| Compound | Space group | System | Functional | Result |
|---|---|---|---|---|
| VPt | #123 | - | OFR2 | enthalpy of formation -0.6 eV per atom |
| ordered InP0.8As0.2 | #82 | - | PBEsol | reciprocal of the direction-averaged inverse hole effective mass 0.079 m₀; GH 31.12 GPa; isotropic Young's modulus in the Voigt–Reuss–Hill (VRH) scheme 80.43 GPa; elastic stiffness c11 99.14 GPa; elastic stiffness c12 43.34 GPa |
| RbK2InCl4 | #10 | -1.5% biaxial strain in the (001) plane | r2SCAN | V/N 32 Å3/atom |
| beta-indium(II) selenide | - | +1% uniaxial strain along [1-100] | r2SCAN+D3(BJ) | total energy per atom referenced to zero strain 0.552 meV atom⁻¹; uniaxial normal stress (compression negative) 0.593 GPa |